[hybrid DFT (HSE06)] orthorhombic K2PdP2 (space group Cmcm): calculated bandgap energy = 1.78 eV